Within r²SCAN with spin–orbit coupling, C8H4F4N2O4 (C2/c) is found to have a valence spin splitting of 0.00 meV, a valence spin splitting coefficient α of 0.00 eV Å, a conduction spin splitting of 0.00 meV and a conduction spin splitting coefficient α of 0.00 eV Å.
Within DFT-r2SCAN, BiY<sub>6</sub>P<sub>3</sub>S<sub>2</sub> (No. 12) (remark: metallic, and in good metals electrons carry most of the heat) is found to have a bulk over shear modulus of 1.50, a longitudinal sound speed of 5.48 km/s, a transverse sound speed of 3.26 km/s, a mean sound speed of 3.61 km/s, a Debye temperature of 373 K and a minimum lattice thermal conductivity of 0.81 W/(m K).
Within r²SCAN+U, Mn<sub>2</sub>F<sub>5</sub> (No. 15) is found to have a states at the Fermi level per eV per atom of its element (Mn 3d) of 0.22 and a states at the Fermi level per eV per atom of its element (F 2p) of 0.044.
Within DFT-r2SCAN, OsRuTiSi (No. 216) is found to have a r2SCAN gap without the coupling of 0.09 eV.
Zn2SiS4 (I-42m) was studied in DFT-r2SCAN, where its field gradient Vzz (S) equals -9.73 ×10²¹ V/m², its field gradient's asymmetry (S) equals 0.91, its quadrupole coupling size (S) equals 16.3 MHz and its highest NQR line (S) equals 9.21 MHz.
Y<sub>2</sub>Si (No. 62) was studied in DFT-r2SCAN, where its site moments (Si) equals -0.04 μB.
AcAg2O4 (C2/c) was studied in DFT-HSE06, where its computed band gap equals 1.55 eV.
Al<sub>12</sub>Co<sub>4</sub>Y<sub>3</sub> (No. 194) was studied in DFT-r2SCAN, where its mean Bader charge (Y) equals 1.43 e, its mean Bader charge (Co) equals -3.46 e and its mean Bader charge (Al) equals 0.80 e.
IrRh<sub>3</sub>Ca<sub>2</sub> (No. 194) was studied in DFT-r2SCAN, where its plasma frequency equals 4.43 eV, its rms Fermi velocity equals 4.65 ×10⁵ m/s, its resistivity times mean free path equals 12.2 ×10⁻¹⁶ Ω m², its lowest plasma frequency equals 3.86 eV, its highest plasma frequency equals 4.69 eV and its resistivity times mean free path along best axis equals 11.3 ×10⁻¹⁶ Ω m².
Ga<sub>2</sub>MoHf (No. 62) was studied in DFT-r2SCAN, where its field gradient Vzz (Hf) equals 17.6 ×10²¹ V/m², its field gradient's asymmetry (Hf) equals 0.77, its quadrupole coupling size (Hf) equals 1432 MHz, its highest NQR line (Hf) equals 287 MHz, its field gradient Vzz (Mo) equals -6.36 ×10²¹ V/m² and its field gradient's asymmetry (Mo) equals 0.62.
Ca8Zn2Ga (C2/m) was studied in DFT-r2SCAN, where its plasma frequency equals 2.01 eV, its rms Fermi velocity equals 2.95 ×10⁵ m/s, its resistivity times mean free path equals 39.3 ×10⁻¹⁶ Ω m², its lowest plasma frequency equals 1.81 eV, its highest plasma frequency equals 2.20 eV and its resistivity times mean free path along best axis equals 33.1 ×10⁻¹⁶ Ω m².
YKGeSe<sub>3</sub> (No. 11) was studied in r²SCAN+rVV10, where its computed band gap equals 1.18 eV.
Within GW (G₀W₀@HSE06), SnHgAg<sub>2</sub>Te<sub>2</sub>S<sub>2</sub> (No. 5) is found to have a computed least direct gap of 0.87 eV, a quasiparticle weight at valence top of 0.76, a quasiparticle weight at conduction bottom of 0.78, a computed band gap with spin-orbit coupling of 0.78 eV and a computed least direct gap with spin-orbit coupling of 0.78 eV.
Within r²SCAN+U, AgFe(SeO4)2 (C2/m) is found to have a bulk modulus of 45 GPa.
Within DFT-r2SCAN, Ga<sub>2</sub>Zn<sub>15</sub>Ca<sub>2</sub> (No. 166) is found to have a resistivity times mean free path along worst axis of 20.0 ×10⁻¹⁶ Ω m².
Within DFT-r2SCAN, Zn<sub>6</sub>AgCu<sub>2</sub> (No. 12) is found to have an absorption of a small sphere in water (400 to 700 nm) of 11 μm²/μm³ and an absorption of a small sphere in water (700 to 1350 nm) of 3.5 μm²/μm³.
KCuMn2Br8 (P-3) was studied in r²SCAN+U+rVV10, where its volume equals 28.4 Å³ per atom.
Al<sub>3</sub>Be<sub>8</sub>Tc (No. 156) was studied in DFT-r2SCAN, where its electrons per atom (filled shells, Tc 4d) equals 6.3, its band centre from the Fermi level (filled shells, Tc 4d) equals -2.60 eV, its electrons per atom (filled shells, Al 3p) equals 1.7 and its band centre from the Fermi level (filled shells, Al 3p) equals -5.08 eV.
Pd<sub>4</sub>RhFe<sub>4</sub> (No. 139) was studied in DFT-r2SCAN, where its states at the Fermi level equals 0.52 per eV per atom.
MoMgRbF<sub>6</sub> (No. 74) was studied in r²SCAN+U, where its effective density of valence states at 300 K equals 2.4e+20 per cm³, its distance to the next valence band of its spin equals 0.15 eV and its distance to the valence top of the other spin equals 2.66 eV.
Pu<sub>2</sub>CrK<sub>3</sub>S<sub>6</sub> (No. 12) was studied in r²SCAN shifted to the HSE06 gap, where its computed onset above band gap equals 0.11 eV, its onset of direct absorption at 10 per μm equals 1.97 eV and its efficiency of an ideal solar cell 0.5 μm thick by direct absorption equals 26.3 %.
Within r²SCAN+U, FeSrF<sub>6</sub> (No. 166) is found to have a resistivity times mean free path along worst axis of 50.0 ×10⁻¹⁶ Ω m² and a spin polarisation of current of 100 %.
Within DFT-r2SCAN, GaZnSrGe<sub>2</sub> (No. 119) is found to have an interband ε2 (0.5 eV) of 10, an interband ε2 (0.75 eV) of 23, an interband ε2 (1 eV) of 27, an interband ε2 (1.25 eV) of 25, an interband ε2 (1.5 eV) of 25 and an interband ε2 (2 eV) of 30.
BiSn4Se7 (Cm) was studied in r²SCAN+rVV10, where its states at the Fermi level equals 0.38 per eV per atom.
Within DFT-r2SCAN, Sn<sub>2</sub>CoLa<sub>4</sub> (No. 11) is found to have a field gradient Vzz (Co) of 14.5 ×10²¹ V/m², a field gradient's asymmetry (Co) of 0.17, a quadrupole coupling size (Co) of 147 MHz and a highest NQR line (Co) of 31.4 MHz.
Within DFT-HSE06, C<sub>8</sub>H<sub>21</sub>NO<sub>4</sub>S (No. 2) is found to have a computed least direct gap of 7.79 eV and a computed band gap with spin-orbit coupling of 7.72 eV.
Within r²SCAN+rVV10, C<sub>6</sub>H<sub>4</sub>F<sub>2</sub>O (No. 19) is found to have an electron density of states mass of 4.5 m_e, an effective density of conduction states at 300 K of 2.4e+20 per cm³, a distance to the next conduction band of 0.00 eV, a hole mass of 10 m_e, a hole density of states mass of 14 m_e and an effective density of valence states at 300 K of 1.4e+21 per cm³.
Within DFT-r2SCAN, Y<sub>3</sub>BaF<sub>11</sub> (No. 2) is found to have an electron mass (along [111]) of 4.9 m_e, an electron mass (at 7° from [01−1]) of 8.0 m_e and an electron mass (at 21° from the normal to the bc plane) of 12 m_e.
Na<sub>2</sub>RbTe<sub>2</sub> (No. 11) was studied in r²SCAN+rVV10, where its unscreened plasma energy of free electrons equals 2.16 eV, its least unscreened plasma energy over polarisations equals 0.02 eV, its lowest plasmon equals 1.50 eV, its interband onset equals 2.47 eV, its width of clear window above plasmon equals 0.97 eV and its sunlight absorbed by an opaque piece equals 77 %.
Pd<sub>3</sub>MnLa<sub>2</sub>Ge<sub>4</sub> (No. 115) was studied in DFT-r2SCAN, where its log moment slope with log volume equals 0.42 and its hydrostatic bulk modulus equals 107 GPa.
NaInOSe (Pmc21) was studied in DFT-r2SCAN, where its electron mass (along a) equals 0.23 m_e, its electron mass (along c) equals 0.29 m_e and its electron mass (along b) equals 0.31 m_e.
PaLa<sub>2</sub>NaSe<sub>6</sub> (No. 146) was studied in r²SCAN+rVV10, where its distance to the next valence band equals 0.01 eV.